We ran GAM on Rh substituting for Cu in delafossite YCuO2 (space group R-3m) (25% Rh) (remark: doubtful: differences from other cells or methods may come from unequal k-meshes, smearings or other settings) and found that its largest spin moment on one atom is 1.601 μB.
When Co substituting for Fe (site 2 of 2) in 6H-BaFeO3 (space group P63/mmc) (1 in 6) is calculated with optB88-vdW (remark: doubtful: it includes the strain energy of another functional's geometry), the substitution energy is 1.16 eV.
We ran DFT (r2SCAN) on a (100) film of Ni2PtTi2 (≈10-Å-thick layer with the outermost Ni substituted by Fe, indices in the ordered crystal's lattice basis) (remark: doubtful) and found that its work function is 3.98 eV.
We ran hybrid DFT (HSE06) on a Sn atom occupying a Mg lattice site in AuNi2MgN (space group P4/mmm) (1 in every 6 substituted) and found that its density of states within about 0.4 eV of the Fermi level is 0.312 states/eV per atom.
When the (110) surface of Ba2Ca3Ag2 (space group C2/m) (4.2 Å film) is calculated with HSE03, the work function is 2.47 eV.
When Ta4MoCr (space group P4/mmm) is calculated with hybrid DFT (HSE06), the density of states within about 0.2 eV of the Fermi level is 0.862 states/eV per atom.
When MoZrPdSe6 (space group Cm) is calculated with HSE06+D3(BJ), the calculated band gap is 0.00 eV.
We ran r2SCAN+SOC on Bi3Pd4In (space group Imm2) and found that its density of states within about 0.4 eV of the Fermi level is 0.488 states/eV per atom.
When GaPt3Fe (100) (space group C2/c) (4.4 Å thick) is calculated with DFT (r2SCAN), the density of states within about 0.2 eV of the Fermi level is 0.491 states/eV per atom, the spin polarisation near the Fermi level is -26.05 % and the largest spin moment on one atom is 3.555 μB.
When a sheet of GaAgP2S6 (space group C2) (layer count 2) is calculated with N12-SX, the calculated band gap is 2.30 eV.
When a neutral Fe vacancy in Ba3LaFe2O9 (space group P-3m1) (30-atom cell) is calculated with HISS, the net spin moment of the cell is 12 μB and the largest spin moment on one atom is 3.082 μB.
When Li substituting for Ga (site 1 of 3) in Zr3Ga5 (space group Cmcm) (1 in 20) is calculated with MACE-MPA-0 (machine-learned potential), the substitution energy is 0.72 eV.
We ran DFT (r2SCAN) on a Zr atom occupying a Sn lattice site in RaB2SnO6 (space group R-3) (1 in every 7 substituted) (remark: doubtful: the cell isn't fully relaxed) and found that its calculated widest gap near the Fermi level is 4.416 eV and its calculated gap between filled and empty levels is 4.416 eV.
We ran DFT (r2SCAN) on MnZrP (010) (space group Pnma) (5.4 Å thick) (remark: doubtful) and found that its work function is 3.98 eV.
We ran DFT (LDA) on a sheet of PdLi2Br6 (space group P-31m) (layer count 3) and found that its cleavage energy is 0.10 J/m².
When an Al atom occupying a Zn lattice site in ordered Mg0.5Zn0.5Sc (space group P4mm) (1 in every 8 substituted) is calculated with DFT (LDA), the density of states within about 0.4 eV of the Fermi level is 0.976 states/eV per atom.
When Cu2SrO2 (space group I4_1/amd) is calculated with N12, the calculated widest gap near the Fermi level is 1.932 eV and the calculated gap between filled and empty levels is 1.932 eV. Experimentally, it has a band gap of 3.3 eV (tetragonal, direct).
We ran DFT-PBEsol on a W atom occupying a Ti lattice site (next to 8 Ti and 4 Zn) in ZnAuTi4 (space group P4/mmm) (1 in every 16 substituted) and found that its substitution energy is 1.05 eV.
When PdCsBr3 (space group C2/m) is calculated with PET-OMat-S (machine-learned potential), the bulk modulus is 6 GPa.
When AlTi5Sb2 (101) (space group I4/mcm) (4.6 Å thick) is calculated with hybrid DFT (HSE06), the density of states within about 0.2 eV of the Fermi level is 0.777 states/eV per atom.
When a Pt atom occupying a Pd lattice site (site 3 of 3) in Pd3HfTe7Se (space group P3m1) (1 in every 9 substituted) is calculated with r2SCAN+rVV10, the lattice constant a is 3.989 Å, the lattice constant c is 22.50 Å, the mean distance from the doped site to its 6 nearest neighbours is 2.684 Å and the change in volume per atom is 0.159 %.
When a Mo atom occupying an Al lattice site in double perovskite NbAlSr2O6 (1 in every 4 substituted) is calculated with DD-RSH-CAM, the calculated gap between filled and empty levels is 2.842 eV, the net spin moment of the cell is 3 μB and the largest spin moment on one atom is 2.356 μB.
When a W atom occupying a Zr lattice site in Zr3O (space group R-3c) (with 16.7% tungsten) is calculated with mBEEF, the density of states within about 0.4 eV of the Fermi level is 0.656 states/eV per atom.
When a Ge atom occupying a Pt lattice site in L11 CuPt (1 in every 16 substituted) is calculated with DFT (r2SCAN), the lattice constant a is 2.723 Å, the lattice constant c is 12.71 Å, the mean distance from the doped site to its 12 nearest neighbours is 2.664 Å and the change in volume per atom is -0.100 %.